formula & space group & method & result \\
\hline
Ni$_2$O$_{10}$P$_3$ & P2$_1$/m & r2SCAN+U & shear modulus 54.4 GPa; Young's modulus 139 GPa; Poisson ratio 0.27; density 3.63 g/cm³; hydrostatic bulk modulus 100 GPa; universal anisotropy index 0.67 \\
Tl$_3$Sc$_2$VS$_6$ (thallium scandium vanadium sulfide) & C2/m & r²SCAN & nearest neighbours (V–S) 2.47 Å; nearest neighbours (Sc–S) 2.59 Å; nearest neighbours (Tl–S) 3.15 Å \\